C18H15Cl2NO3 (P-1) / r²SCAN+rVV10 / heat of formation -0.14 eV atom⁻¹
Rb2Nb3F9 (#12) / r2SCAN / hull distance 0.0 meV/atom / crystal binding energy relative to isolated atoms 5.08 eV atom⁻¹ / theoretical density 4.17 g cm⁻³
C10H8Cl2Fe (#15) / r²SCAN+rVV10 / mean atoms-in-molecules (AIM) basin volume for Fe 10.2 Å3 / mean atoms-in-molecules (AIM) basin volume for C 10.1 Å3 / mean atoms-in-molecules (AIM) basin volume for H 6.1 Å3 / mean atoms-in-molecules (AIM) basin volume for Cl 29.0 Å3
Ca5Zn2Ga (#140) / r2SCAN / mean atoms-in-molecules (AIM) basin volume for Ca 18.0 Å3 / mean atoms-in-molecules (AIM) basin volume for Zn 39.8 Å3 / mean atoms-in-molecules (AIM) basin volume for Ga 63.3 Å3
ZnMn2O4 (Fddd) / r²SCAN+U / heat of formation -1.97 eV atom⁻¹ [observed: ZnMn2O4 (hetaerolite, I41/amd): formation enthalpy = -1337 kJ/mol, or -1.9796 eV/atom (298.15 K)]
PrSI (#166) / r²SCAN+rVV10 / mh* (ab plane) 1.2 m_e / mh* along c 0.63 m_e
Ni4Rh3Ir2 (#12) / r2SCAN / bulk resistivity times mean free path along the axis where the product is largest 9.44 ×10⁻¹⁶ Ω m² / current spin polarization -4 %
Mg2TaIr3 (#65) / r2SCAN / bulk modulus 192 GPa
BaMg11Pd (#12) / r2SCAN (remark: metallic, and in good metals electrons carry most of the heat) / ratio of bulk to shear moduli (K/G) 2.11 / speed of longitudinal sound waves 4.81 km s⁻¹ / sound velocity vT (shear mode) 2.59 km s⁻¹ / mean acoustic wave velocity 2.89 km s⁻¹ / Debye temperature θD 299 K / minimum lattice thermal conductivity 0.67 W/m·K
La5RhAu2N (#36) / r2SCAN / density of states at the Fermi level 0.61 per eV per atom
ordered Ta0.25Nb0.75W (#47) / r2SCAN / real part of the dielectric function at 633 nm -4.5 / imaginary part of the relative permittivity at 633 nm 18
BaSnS2 (Pmn21) / r²SCAN+rVV10 / effective mass of electrons along the crystallographic c axis 0.25 m_e / electron effective mass along the a axis 0.27 m_e / electron mass parallel to the b-axis 8.5 m_e
BaMg2Ag4Zn (#166) / r2SCAN / density of states at the Fermi level 0.42 per eV per atom
Y6NiTe5 (C2/m) / r²SCAN+rVV10 / minimum yttrium–nickel bond distance d_min 2.67 Å / minimum yttrium–tellurium bond distance d_min 3.08 Å
HfP2S6 (#84) / r2SCAN / C16 -0.5 GPa
Pb2YSbO6 (C2/m) / HSE06 / calculated band gap Eg 3.36 eV
Zr6In5Al (#71) / r2SCAN / shear modulus 57.1 GPa / Young's modulus E 144 GPa / Poisson ratio (ν) 0.26 / theoretical density 7.39 g cm⁻³ / hydrostatic bulk modulus 102 GPa / A^U 0.76
alpha-KGdW2O8 / r2SCAN / effective density of states in the valence band at room temperature 3.6e+20 per cm³ / separation of the two highest valence bands in the VBM spin channel 0.03 eV / energy separation between the spin-up and spin-down valence-band maxima 0.01 eV
C8H6ClFO3 (#4) / r²SCAN+rVV10 / minimum hydrogen–oxygen bond distance d_min 0.98 Å / minimum carbon–hydrogen bond distance d_min 1.08 Å / minimum carbon–oxygen bond distance d_min 1.22 Å / minimum carbon–fluorine bond distance d_min 1.34 Å / shortest C–C bond length 1.38 Å / minimum carbon–chlorine bond distance d_min 1.73 Å
CsLuMo2O8 (#164) / r2SCAN / r2SCAN band gap without spin-orbit coupling 4.48 eV
AgGaP2S6 (Pbca) / r²SCAN+rVV10 shifted to the HSE06 gap / long-wavelength index of refraction 2.37 / electronic dielectric constant 5.60 / refractive index at a wavelength of 589 nm 2.48 / optical anisotropy Δn in the long-wavelength limit 0.141 / birefringence (λ = 589 nm) 0.165 / V-number 16
NbFeIrAl (F-43m) / r2SCAN / Nb 4d orbital occupancy per atom 4.2 / mean energy of the filled niobium 4d states measured from the Fermi level -3.39 eV / Fe 3d orbital occupancy per atom 6.9 / mean energy of the filled iron 3d states measured from the Fermi level -1.94 eV / Ir 5d orbital occupancy per atom 8.0 / mean energy of the filled iridium 5d states measured from the Fermi level -3.84 eV
MnAs2O7 (#4) / r²SCAN+U / ratio of bulk to shear moduli (K/G) 1.92 / speed of longitudinal sound waves 5.27 km s⁻¹ / sound velocity vT (shear mode) 2.92 km s⁻¹ / mean acoustic wave velocity 3.25 km s⁻¹ / Debye temperature θD 410 K / minimum lattice thermal conductivity 1.1 W/m·K
Mg3Rh2Cu (#65) / r2SCAN / real part of the dielectric function at 633 nm -8.1 / imaginary part of the relative permittivity at 633 nm 16
K2PdWS4 (Fddd) / r²SCAN+rVV10 / minimum tungsten–sulfur bond distance d_min 2.24 Å / minimum palladium–sulfur bond distance d_min 2.41 Å / minimum potassium–sulfur bond distance d_min 3.25 Å
Ca2Os2I (P63/mmc) / r²SCAN+rVV10 / Drude plasma frequency 2.21 eV / root-mean-square Fermi velocity 4.65 ×10⁵ m/s / λ × ρ0 50.6 ×10⁻¹⁶ Ω m² / ħω_p,min 0.12 eV / ωp,max 2.70 eV / product of resistivity and electron mean free path along the most favourable axis 33.8 ×10⁻¹⁶ Ω m²
Ag2AuBi (#123) / r2SCAN / real part of the dielectric function at 633 nm -12 / imaginary part of the relative permittivity at 633 nm 14
double perovskite Cs2NaCeCl6 / r²SCAN+U / highest NQR transition frequency for Cl 2.03 MHz
IrV2Te6 (#12) / r2SCAN / bulk resistivity times mean free path along the axis where the product is largest 458 ×10⁻¹⁶ Ω m²
MgCoP2O7 (#2) / r²SCAN+U / calculated smallest valence-to-conduction band separation at the same k-point 3.67 eV
BiGeTe3 (#12) / r²SCAN+rVV10 / C11 52.6 GPa / C12 29.0 GPa / C13 2.6 GPa / C22 69.2 GPa / C23 0.9 GPa / C33 93.0 GPa
LiBaBi (#194) / r²SCAN+rVV10 / hull distance 0.0 meV/atom / crystal binding energy relative to isolated atoms 3.16 eV atom⁻¹ / theoretical density 5.92 g cm⁻³ / ΔEf with SOC -1.015 eV atom⁻¹